First-principles data

r2SCAN+rVV10 gives the etch step (*Ge)3Ge• + BCl3(g) → (*Ge)3GeCl + BCl2(g) (the dangling bond taking Cl from BCl3) on H-terminated Ge(111) (one H per surface Ge atom) (1.25 nm² cell) (remark: a state is metallic, and so sensitive to the k-mesh) a zero-point correction to the adsorption energy before reaction of 0 eV. r2SCAN+rVV10 predicts that the reaction Si-H* + Cu(hfac)2 → Si-Cu(hfac)* + Hhfac (ligand exchange on a hydrogen-ended surface) on Si(100)-(2×1) with H-Si-Si-H surface dimers (1.18 nm² cell) has a zero-point correction to the adsorption energy before reaction of 0.00 eV and a zero-point correction to the reaction energy (from the separated reactants to the separated products) of 0.07 eV. r2SCAN+rVV10 predicts that the ligand transfer F* + AlH(CH3)2 → H* + AlF(CH3)2, which hands H to a top Al atom (originally bonded to 2 O and 2 F) on fluorinated α-Al2O3(0001), with 10.2 F per nm² (1.37 nm² cell) (remark: the starting site has a lower form) has a zero-point correction to the adsorption energy before reaction of 0.09 eV and a zero-point correction to the reaction energy (from the separated reactants to the separated products) of 0.02 eV.